Q: What does r²SCAN+rVV10 give for a cubic ZrO2 (110) (distorted by relaxation)/TiC (100) junction (remark: this method missed its lab check)?
A: The film-normal component of the film material's bulk static dielectric tensor is 37.8 and the bulk ε_∞ of the film material along the surface normal is 5.33.

Q: What does r²SCAN+rVV10 give for a MgAl2O4 (100)/Pd (100) junction (remark: this method missed its lab check)?
A: The film-normal component of the film material's bulk static dielectric tensor is 7.88 and the bulk ε_∞ of the film material along the surface normal is 2.94.

Task: estimate the r²SCAN+rVV10 result for a LiTaO3 (11-20)/Ni (100) junction (remark: this method missed its lab check).
Answer: film-normal component of the film material's bulk static dielectric tensor 37.6 and bulk ε_∞ of the film material along the surface normal 4.67

Q: What does r²SCAN+rVV10 give for C2/c Nb2O5(100) on P63mc MoN(11-20) (remark: this method missed its lab check)?
A: The film-normal component of the film material's bulk static dielectric tensor is 39.3 and the bulk ε_∞ of the film material along the surface normal is 5.78.

Q: What does r²SCAN+rVV10 give for Pca21 HfO2(210) on I41/amd Mo2N(101), which rearranged (remark: this method missed its lab check)?
A: The film-normal component of the film material's bulk static dielectric tensor is 19.4 and the bulk ε_∞ of the film material along the surface normal is 4.71.

Q: What does r²SCAN+rVV10 give for a La2SiO5 (100)/Cu (110) junction (remark: this method missed its lab check)?
A: The film-normal component of the film material's bulk static dielectric tensor is 13.4 and the bulk ε_∞ of the film material along the surface normal is 3.68.

Task: estimate the r²SCAN+rVV10 result for a Zr3GeO8 (103)/hexagonal Co (10-11) junction (remark: this method missed its lab check).
Answer: film-normal component of the film material's bulk static dielectric tensor 19.2 and bulk ε_∞ of the film material along the surface normal 4.68

Q: What does r²SCAN+rVV10 give for Pca21 ZrO2(110) on Fm-3m CoSi2(110) (remark: this method missed its lab check)?
A: The film-normal component of the film material's bulk static dielectric tensor is 24.4 and the bulk ε_∞ of the film material along the surface normal is 5.11.

Task: estimate the r²SCAN+rVV10 result for a monoclinic HfO2 (10-1)/TiAl (101) junction (remark: this method missed its lab check).
Answer: film-normal component of the film material's bulk static dielectric tensor 16.1 and bulk ε_∞ of the film material along the surface normal 4.43

Task: estimate the r²SCAN+rVV10 result for a tetragonal ZrO2 (001) (distorted by relaxation)/HfN (100) junction (remark: this method missed its lab check).
Answer: film-normal component of the film material's bulk static dielectric tensor 18.1 and bulk ε_∞ of the film material along the surface normal 4.73

Task: estimate the r²SCAN+rVV10 result for a MgO (100)/Ni (111) junction (remark: this method missed its lab check).
Answer: film-normal component of the film material's bulk static dielectric tensor 9.38 and bulk ε_∞ of the film material along the surface normal 3.01

Task: estimate the r²SCAN+rVV10 result for a BaZrO3 (100)/RuAl (100) junction (remark: this method missed its lab check).
Answer: film-normal component of the film material's bulk static dielectric tensor 50.1 and bulk ε_∞ of the film material along the surface normal 4.51

Task: estimate the r²SCAN+rVV10 result for P42/nmc HfO2(100), distorted by relaxation, on P42/mnm RuO2(100) (remark: this method missed its lab check).
Answer: film-normal component of the film material's bulk static dielectric tensor 89.9 and bulk ε_∞ of the film material along the surface normal 4.92

Task: estimate the r²SCAN+rVV10 result for P4/nmm LaOF(001) on Fm-3m ZrN(100) (remark: this method missed its lab check).
Answer: film-normal component of the film material's bulk static dielectric tensor 10.7 and bulk ε_∞ of the film material along the surface normal 3.15

Task: estimate the r²SCAN+rVV10 result for a tetragonal HfO2 (100) (distorted by relaxation)/IrO2 (100) junction (remark: this method missed its lab check).
Answer: film-normal component of the film material's bulk static dielectric tensor 89.9 and bulk ε_∞ of the film material along the surface normal 4.92

Task: estimate the r²SCAN+rVV10 result for a LaLuO3 (111)/Cu (110) junction (remark: this method missed its lab check).
Answer: film-normal component of the film material's bulk static dielectric tensor 28.1 and bulk ε_∞ of the film material along the surface normal 4.44

Task: estimate the r²SCAN+rVV10 result for a La2Hf2O7 (110)/NiSi2 (110) junction (remark: this method missed its lab check).
Answer: film-normal component of the film material's bulk static dielectric tensor 24.9 and bulk ε_∞ of the film material along the surface normal 4.33

Q: What does r²SCAN+rVV10 give for a cubic C (100)/Ru (10-11) junction (remark: this method missed its lab check)?
A: The film-normal component of the film material's bulk static dielectric tensor is 5.79 and the bulk ε_∞ of the film material along the surface normal is 5.79.

Task: estimate the r²SCAN+rVV10 result for a cubic LaAlO3 (110)/TiN (100) junction (remark: this method missed its lab check).
Answer: film-normal component of the film material's bulk static dielectric tensor 29.5 and bulk ε_∞ of the film material along the surface normal 4.48

Q: What does r²SCAN+rVV10 give for a TiO2 (112) [I41/amd]/monolayer WS2 junction (remark: this method missed its lab check)?
A: The film-normal component of the film material's bulk static dielectric tensor is 50.9 and the bulk ε_∞ of the film material along the surface normal is 6.07.

Q: What does r²SCAN+rVV10 give for a ZrSiO4 (110)/Ti (10-10) junction (remark: this method missed its lab check)?
A: The film-normal component of the film material's bulk static dielectric tensor is 12.5 and the bulk ε_∞ of the film material along the surface normal is 3.83.

Task: estimate the r²SCAN+rVV10 result for a BaF2 (111)/WC (10-11) junction (remark: this method missed its lab check).
Answer: film-normal component of the film material's bulk static dielectric tensor 7.33 and bulk ε_∞ of the film material along the surface normal 2.30

Task: estimate the r²SCAN+rVV10 result for P4/nmm LaOF(100) on Pm-3m FeCo(110) (remark: this method missed its lab check).
Answer: film-normal component of the film material's bulk static dielectric tensor 14.9 and bulk ε_∞ of the film material along the surface normal 3.55

Q: What does r²SCAN+rVV10 give for a Ca(OH)2 (0001)/Ni (111) junction (remark: this method missed its lab check)?
A: The film-normal component of the film material's bulk static dielectric tensor is 4.34 and the bulk ε_∞ of the film material along the surface normal is 2.49.